At the DFT-r2SCAN level, an O atom (bonded to 1 In and 2 Ga at 1.85 to 2.20 Å) in InGaZnO4 (amorphous) (defect-free, melt-quenched sample 1) (remark: such values missed their lab check; a learned potential made the glass) shows a quadrupole coupling C_Q of ¹⁷O of 4.55 MHz and a field-gradient asymmetry η of 0.56.